1. In$_3$AlO$_6$ (space group R3): RPBE (remark: doubtful: it includes the strain energy of another functional's geometry) ΔE$_f$ -1.6 eV per atom
2. NiFe$_2$Co (space group Pmm2): MACE-MPA-0 (machine-learned potential) ΔE$_f$ 0.0 eV per atom
3. Zr2Si3C3Sn2 (space group R3m): LDA ΔE$_f$ 0.2 eV per atom
4. GeBiInTe4 (space group I-4m2): PET-OMat-S (machine-learned potential) ΔE$_f$ -0.1 eV per atom
5. Ga$_4$Se$_3$S (space group P3m1): PBE+D3(BJ) ΔE$_f$ -0.6 eV per atom
6. Cu2CdGeO4 (space group P-3m1): r²SCAN (remark: doubtful: it includes the strain energy of another functional's geometry) ΔE$_f$ -0.8 eV per atom
7. WSSe (space group R3m): r²SCAN (remark: doubtful: it includes the strain energy of another functional's geometry) ΔE$_f$ -0.7 eV per atom
8. ScNiO3 (space group Pnma): PBE+U ΔE$_f$ -2.2 eV per atom
9. Mg$_5$HgSe$_2$Te$_4$ (space group P3m1): PET-OMat-S (machine-learned potential) ΔE$_f$ -0.8 eV per atom
10. FeIn$_3$Li$_4$O$_8$ (space group C2/m): PBE+U ΔE$_f$ -2.0 eV per atom
11. Ta2O5 (space group Pbam): r²SCAN (remark: doubtful: it includes the strain energy of another functional's geometry) ΔE$_f$ -3.0 eV per atom; vs experiment: Ta2O5 (phase not stated): formation enthalpy = -489 kcal/mol, or -3.029 eV/atom (298 K)
12. Nb$_2$ZrTi$_3$N$_6$ (space group P3m1): GGA-PBEsol ΔE$_f$ -1.7 eV per atom
13. ZnGeCSe (space group I2$_1$2$_1$2$_1$): GGA-PBEsol ΔE$_f$ 0.2 eV per atom
14. Sn$_2$InCsO$_6$ (space group P4/mmm): SevenNet-l3i5 (machine-learned potential) ΔE$_f$ -1.3 eV per atom
15. ZnPtSe$_2$ (space group C2/m): PET-MAD-S 1.6 (machine-learned potential) ΔE$_f$ -0.4 eV per atom
16. SnSSe (space group Pc): PBE+D3 (remark: doubtful: it relaxed to a cell whose proportions differ from the given one's by over 8%) ΔE$_f$ -0.3 eV per atom